Simulation summary

When the reaction [C4H7O]* + Hf(MeCp)2Me(OMe) → Me* + [C4H7O]Hf(MeCp)2(OMe)* (Hf(MeCp)2Me(OMe) = methoxo(methyl)bis(methylcyclopentadienyl)hafnium) at a full inhibitor layer of butanal (bound by butanal → C4H7O* + ½ H2; 4.0 per nm²) on bare W(110) surface (surface cell area 1.48 nm², p = 10 Pa) is calculated with transition-state theory on optB88-vdW//r2SCAN+rVV10 (remark: not checked against measurements; from a constrained structure, not a true saddle; with estimated vibrations), the base-10 logarithm of the unimolecular rate constant from the adsorbed state in s⁻¹ at 250 °C is -14.7.
We ran transition-state theory on ωB97M-V//r2SCAN+rVV10 on the reaction O-H* + HfCp2Cl2 → O-Hf(C5H5)Cl2* + CpH (HfCp2Cl2 = dichlorobis(cyclopentadienyl)hafnium) at a full inhibitor layer of butanethiol (bound by BuSH + OH* → C4H9S* + H2O; 3.3 per nm²), less one molecule per cell, on amorphous HfO2 with 6.7 OH per nm² (1.19 nm² cell, gas at 10 Pa) (remark: not checked against measurements; from a constrained structure, not a true saddle; one patch of a glass that a learned potential made; with estimated vibrations) and found that its base-10 logarithm of the unimolecular rate constant from the adsorbed state in s⁻¹ at 250 °C is -0.2.
We ran transition-state theory on HSE06-D3(BJ)//r2SCAN+rVV10 on the reaction [C2H5O]* + Ru(EtCp)2 → EtCp* + [C2H5O]Ru(EtCp) (Ru(EtCp)2 = bis(ethylcyclopentadienyl)ruthenium) at a full inhibitor layer of ethanol (bound by EtOH + OH* → C2H5O* + H2O; 5.4 per nm²) on amorphous Al2O3 surface bearing 7.2 OH groups per nm² (surface cell area 1.11 nm², p = 10 Pa) (remark: not checked against measurements; from a constrained structure, not a true saddle; one patch of a glass that a learned potential made; the slab has a lower form; with estimated vibrations) and found that its base-10 logarithm of the unimolecular rate constant from the adsorbed state in s⁻¹ at 250 °C is -37.1.
We ran transition-state theory on rev-vdW-DF2//r2SCAN+rVV10 on the reaction NH2* + toluidine → C7H8N* + NH3 (toluidine = p-toluidine) on amorphous Si3N4 with surface densities of 4.3 NH2 and 4.3 NH per nm² (surface cell area 1.16 nm², p = 10 Pa) (remark: this method missed its lab check on sticking probabilities; crowded by its periodic images; its edge-sharing tetrahedra may be unusually reactive; one patch of a glass that a learned potential made; the slab has a lower form; with estimated vibrations) and found that its base-10 logarithm of the unimolecular rate constant from the adsorbed state in s⁻¹ at 250 °C is -4.2.
When the reaction Si-H* + MoO2Cl2 → Si-MoO2Cl* + HCl at a full inhibitor layer of butylphosphonic acid (bound by BuPO3H2 + H* → PC4H10O3* + H2; 5.1 per nm²) on Si(100)-(2×1):H with one H per dimer atom (surface cell area 1.18 nm², p = 10 Pa) is calculated with transition-state theory on rev-vdW-DF2//r2SCAN+rVV10 (remark: not checked against measurements; from a constrained structure, not a true saddle; other bonds change too; with estimated vibrations), the base-10 logarithm of the unimolecular rate constant from the adsorbed state in s⁻¹ at 400 °C is -22.4.
We ran transition-state theory on ωB97M-V//r2SCAN+rVV10 on the reaction O-[C4H12NSi]* + Hf(OtBu)4 → O-Hf(OtBu)3* + [C4H12NSi]OtBu (Hf(OtBu)4 = tetrakis(tert-butoxo)hafnium) at a full inhibitor layer of bis(dimethylamino)dimethylsilane (bound by SiMe2(NMe2)2 + H* → SiC4H12N* + C2H7N; 2.1 per nm²), less one molecule per cell, on amorphous SiO2 surface bearing 4.1 OH groups per nm² (surface cell area 1.45 nm², p = 10 Pa) (remark: not checked against measurements; crowded by its periodic images; from a constrained structure, not a true saddle; one patch of a glass that a learned potential made; the reference layer relaxed to a lower form; the slab has a lower form; with estimated vibrations) and found that its base-10 logarithm of the unimolecular rate constant from the adsorbed state in s⁻¹ at 250 °C is -5.3.
When the reaction Hf(NO3)4 → Hf(NO3)3* + NO3* on amorphous WO3, OH coverage 4.1 nm⁻² (native WOx model) (surface cell area 1.46 nm², p = 10 Pa) is calculated with transition-state theory on rev-vdW-DF2//r2SCAN+rVV10 (remark: this method missed its lab check on sticking probabilities; one patch of a glass that a learned potential made; the saddle covers only part of the step; with estimated vibrations), the base-10 logarithm of the unimolecular rate constant from the adsorbed state in s⁻¹ at 250 °C is 7.1.
We ran transition-state theory on rev-vdW-DF2//r2SCAN+rVV10 on the reaction O-H* + Ru(EtCp)2 → O-Ru(EtCp)* + EtCpH (Ru(EtCp)2 = bis(ethylcyclopentadienyl)ruthenium) at a full inhibitor layer of butylphosphonic acid (bound by BuPO3H2 + OH* → PC4H10O3* + H2O; 4.7 per nm²), less one molecule per cell, on amorphous Ta2O5 surface bearing 4.7 OH groups per nm² (surface cell area 1.27 nm², p = 10 Pa) (remark: not checked against measurements; from a constrained structure, not a true saddle; one patch of a glass that a learned potential made; the reference layer relaxed to a lower form; the slab has a lower form; with estimated vibrations) and found that its base-10 logarithm of the unimolecular rate constant from the adsorbed state in s⁻¹ at 250 °C is -19.4.
When the reaction AsH3 → AsH2* + H* on Si0.5Ge0.5(100)-(2×1), with one Cl on each dimer atom (1.22 nm² cell, gas at 10 Pa) is calculated with transition-state theory on HSE06-D3(BJ)//r2SCAN+rVV10 (remark: r2SCAN+rVV10 missed its lab check on sticking probabilities; one random arrangement of the alloy; with estimated vibrations), the base-10 logarithm of the unimolecular rate constant from the adsorbed state in s⁻¹ at 250 °C is -3.6.
We ran transition-state theory on rev-vdW-DF2//r2SCAN+rVV10 on the reaction RuO4 → RuO3* + O* at a full inhibitor layer of butanethiol (bound by BuSH → C4H9S* + ½ H2; 5.6 per nm²) on bare TiN(100) slab (surface cell area 1.78 nm², p = 10 Pa) (remark: not checked against measurements; a surface atom is drawn up, over an unknown barrier; from a constrained structure, not a true saddle; other bonds change too; the inhibitors move aside, over an unknown barrier; the reference layer relaxed to a lower form; the top may be a constrained point on the way into the layer; with estimated vibrations) and found that its base-10 logarithm of the unimolecular rate constant from the adsorbed state in s⁻¹ at 250 °C is -3.1.
We ran transition-state theory on rev-vdW-DF2//r2SCAN+rVV10 on the reaction Ru(tmm)(CO)3 → Ru(tmm)(CO)2* + CO (Ru(tmm)(CO)3 = tricarbonyl(trimethylenemethane)ruthenium) at a full inhibitor layer of acetic acid (bound by AcOH + OH* → C2H3O2* + H2O; 4.1 per nm²), less one molecule per cell, on amorphous MoO3 with 4.1 OH per nm² (a model of molybdenum's native oxide) (1.46 nm² cell, gas at 10 Pa) (remark: not checked against measurements; a structure isn't fully relaxed; from a constrained structure, not a true saddle; one patch of a glass that a learned potential made; the reference layer relaxed to a lower form; with estimated vibrations) and found that its base-10 logarithm of the unimolecular rate constant from the adsorbed state in s⁻¹ at 250 °C is -2.9.
When the reaction MoO2Cl2 → MoO2Cl* + Cl* at a full inhibitor layer of acetylacetone (enol) (bound by Hacac → C5H7O2* + ½ H2; 3.3 per nm²) on bare Mo(110) surface (surface cell area 1.54 nm², p = 10 Pa) is calculated with transition-state theory on optB88-vdW//r2SCAN+rVV10 (remark: not checked against measurements; an unconfirmed saddle; the adsorbed precursor is ionized, so this holds only at about one per cell; with estimated vibrations), the base-10 logarithm of the unimolecular rate constant from the adsorbed state in s⁻¹ at 400 °C is 1.2.
We ran transition-state theory on rev-vdW-DF2//r2SCAN+rVV10 on the reaction [CH3S]* + Hf(NMe2)4 → NMe2* + [CH3S]Hf(NMe2)3 (Hf(NMe2)4 = tetrakis(dimethylamido)hafnium) at a full inhibitor layer of methanethiol (bound by MeSH → CH3S* + ½ H2; 6.3 per nm²) on bare Ru(0001) (1.57 nm² cell, gas at 10 Pa) (remark: not checked against measurements; with estimated vibrations) and found that its base-10 logarithm of the unimolecular rate constant from the adsorbed state in s⁻¹ at 250 °C is -14.9.
We ran transition-state theory on optB88-vdW//r2SCAN+rVV10 on the reaction Ru(chd)(CO)3 → RuC9H8O3* (in which its C bonds to the surface's O; Ru(chd)(CO)3 = tricarbonyl(1,3-cyclohexadiene)ruthenium) on hydroxylated monoclinic ZrO2(-111), with 4.5 bridging OH per nm² (1.33 nm² cell, gas at 10 Pa) (remark: r2SCAN+rVV10 missed its lab check on sticking probabilities; with estimated vibrations) and found that its base-10 logarithm of the unimolecular rate constant from the adsorbed state in s⁻¹ at 250 °C is 2.6.
We ran transition-state theory on optB88-vdW//r2SCAN+rVV10 on the reaction HfCp2Cl2 → Hf(C5H5)Cl2* + C5H5* (HfCp2Cl2 = dichlorobis(cyclopentadienyl)hafnium) on bare Pt(111) (1.07 nm² cell, gas at 10 Pa) (remark: r2SCAN+rVV10 missed its lab check on sticking probabilities; a lower, reacted state exists; its electronic state is in doubt; the saddle covers only part of the step; the saddle may be that of another motion; with estimated vibrations) and found that its base-10 logarithm of the unimolecular rate constant from the adsorbed state in s⁻¹ at 250 °C is 8.8.
We ran transition-state theory on rev-vdW-DF2//r2SCAN+rVV10 on the reaction Ru(EtCp)2 → Ru(EtCp)* + EtCp* (Ru(EtCp)2 = bis(ethylcyclopentadienyl)ruthenium) at a full inhibitor layer of methanesulfonic acid (bound by MeSO3H → CH3SO3* + ½ H2; 5.4 per nm²), less one molecule per cell, on bare Cu(111) (1.48 nm² cell, gas at 10 Pa) (remark: not checked against measurements; a surface atom is drawn up, over an unknown barrier; from a constrained structure, not a true saddle; the inhibitors move aside, over an unknown barrier; the reference layer relaxed to a lower form; with estimated vibrations) and found that its base-10 logarithm of the unimolecular rate constant from the adsorbed state in s⁻¹ at 250 °C is -11.8.